formula; symmetry; measured; method; remark; formation energy from the elements [eV/atom]
Hg3SnPb2As3Sb3; Cm; -; SG4; -; 0.15
ScCoBC; Pmc21; -; r²SCAN+rVV10; -; -0.39
TaNbRuCo3; R3m; -; r²SCAN; -; -0.13
TiCoPtAl; I-4m2; -; RPA@r²SCAN; -; -0.76
CoSi2; C2/m; CoSi2 (Fm-3m): formation enthalpy = -100 kJ/mol, or -0.36 eV/atom; PBEsol; -; -0.46
Pb5C3Ge2; P3m1; -; rev-vdW-DF2; -; 1.12
ZrAg3S4; P-43m; -; LDA; -; -0.55
Ta2W6NbCr; Amm2; -; LDA; doubtful: it includes the strain energy of another functional's geometry; 0.00
LaGe3; P63/mmc; -; PBEsol; -; -0.55
ZrAgIn; P-62m; -; WC; doubtful: it includes the strain energy of another functional's geometry; -0.23
Cd2GeSe4; Ama2; -; LDA; doubtful: it includes the strain energy of another functional's geometry; -0.29
CuSnZn2O4; Imm2; -; rev-vdW-DF2; -; -1.05
GeW4Se10; P-3m1; -; r²SCAN+rVV10; -; -0.27
In2S2Se; I41md; -; PET-OMat-S (machine-learned potential); -; -0.54
Al7N2P5; I-4m2; -; PET-OMat-S (machine-learned potential); -; -0.66
AlGa3Sn4Te4; Pm; -; LDA; doubtful: it includes the strain energy of another functional's geometry; -0.17
ZrTi2Se6; C2/m; -; r²SCAN-L; doubtful: it includes the strain energy of another functional's geometry; -1.31
MgNi2Al; P4/mmm; -; vdW-DF-cx; -; -0.43
NbCo4Al5; P4/mmm; -; PBEsol; -; -0.55
ZnHfN2; I41/amd; -; LDA; -; -1.20
NbWIr6; P-3m1; -; PET-OMat-S (machine-learned potential); -; -0.50
La2Ru2Al2C; C2/m; -; PBEsol; -; -0.44
C14N2H6SeS; P1; -; rVV10; -; 0.01
NaTi2O4; Imm2; -; r²SCAN; -; -2.96